HSE06 predicts that the point defect $\mathrm{Tc_{Ge}}$ in tetragonal germanium oxide (charge +2, spin 1/2, about D2h symmetry, nucleus: Ge with 6 O at 1.85 to 1.99 Å, 3.5 Å from the atom with the most spin, mean of 4 alike) (remark: the isotropic part lacks core polarization) has a smallest-magnitude principal value of the ⁷³Ge hyperfine tensor of -2.93 MHz, a principal HFCC A(⁷³Ge), intermediate in magnitude of -2.99 MHz and a ⁷³Ge principal hyperfine coupling constant (largest in magnitude) of -3.96 MHz.
HSE06 predicts that the point defect $\mathrm{Mg_{Ge}}$ in Ge (germanium) (at the measured lattice, charge -1, spin 1/2, about Cs symmetry, nucleus: Ge with 4 Ge at 2.45 Å, 3.88 Å from the atom with the most spin, mean of 2 alike) (remark: not fully relaxed; probably depends on the cell's size; sensitive to the k-mesh; the isotropic part lacks core polarization) has a smallest-magnitude principal value of the ⁷³Ge hyperfine tensor of -0.03 MHz, a principal HFCC A(⁷³Ge), intermediate in magnitude of 0.15 MHz and a ⁷³Ge principal hyperfine coupling constant (largest in magnitude) of -6.92 MHz.
HSE06 predicts that $\mathrm{F_{O}}$-$\mathrm{Ge_{Al}}$ in α-aluminium oxide (space group R$\bar{3}$c) (charge -1, spin 1/2, about C1 symmetry, nucleus: Ge with 2 O at 1.94 to 1.95 Å, part of the defect and with the most spin) (remark: this charge is never the stable one; the isotropic part lacks core polarization) has a smallest-magnitude principal value of the ⁷³Ge hyperfine tensor of 38.5 MHz, a principal HFCC A(⁷³Ge), intermediate in magnitude of 40.7 MHz and a ⁷³Ge principal hyperfine coupling constant (largest in magnitude) of -94.9 MHz.
HSE06 gives Hg on Si's site in zinc-blende SiGe (space group F-43m) (an ordered alloy, charge -1, spin 1/2, about Cs symmetry, nucleus: Ge with 3 Si at 2.36 to 2.39 Å and 1 Hg at 2.51 Å, 4.1 Å from the atom with the most spin, mean of 2 alike) (remark: sensitive to the k-mesh; the isotropic part lacks core polarization) a smallest-magnitude principal value of the ⁷³Ge hyperfine tensor of -1.08 MHz, a principal HFCC A(⁷³Ge), intermediate in magnitude of -1.36 MHz and a ⁷³Ge principal hyperfine coupling constant (largest in magnitude) of -7.73 MHz.